Simulation summary

bare molybdenum(110) versus amorphous SiO$_{2}$, OH coverage 4.1 nm⁻², initial uptake of WF6 with no inhibitor, precursor at 10 Pa by transition-state theory on optB88-vdW//r2SCAN+rVV10 (no better than guessing on published processes) (remark: r2SCAN+rVV10 missed its lab check on sticking probabilities; first steps on ideal surfaces, not a film's selectivity; one patch of a glass that a learned potential made; the slab has a lower form; this approach missed its lab check on selectivity; uptake on Mo(110) may be too high) -> log10 of the uptake rate on Mo(110) over that on SiO2 (250 °C) 6.3, log10 of the uptake rate on Mo(110) over that on SiO2 (400 °C) 6.0, log10 of the uptake rate on Mo(110) over that on SiO2 (550 °C) 4.9